| formula | symmetry | functional | result |
|---|---|---|---|
| orthorhombic Al4BaCaO8 | Imm2 | DFT-r2SCAN | effective mass of electrons 0.43 mₑ |
| monoclinic BaLi2Nb2O7 | C2/m | DFT-r2SCAN | per-atom electron population of the occupied Ba(5p) states 5.9; centroid of the occupied Ba 5p PDOS (E_VBM = 0) -10.02 eV; per-atom electron population of the occupied Nb(4d) states 2.6; centroid of the occupied Nb 4d PDOS (E_VBM = 0) -3.56 eV; per-atom electron population of the occupied O(2p) states 5.0; centroid of the occupied O 2p PDOS (E_VBM = 0) -2.10 eV |
| monoclinic AgO4SrV | P2_1/m | DFT-r2SCAN | effective hole mass along a direction tilted 2° from the c axis 1.9 mₑ; effective hole mass parallel to b 3.4 mₑ; m* of holes at 2° from the normal to (100) 21 mₑ |
| cubic F6Ni2Rb | Fd-3m | r2SCAN+U | K_0 64 GPa |